Calculated properties

Calculations on ordered Cs0.5Rb0.5GdO2 (P-6m2) with r2SCAN meta-GGA yield an n-type DOS effective mass of 1.6 mₑ, a N_c at 300 K of 5e+19 cm^-3, an energy separation to the next conduction band of the same spin of 0.04 eV, a m_h of 6.9 mₑ, a m_dh* of 12 mₑ and an effective density of states at the valence band edge at 300 K of 1.1e+21 cm^-3.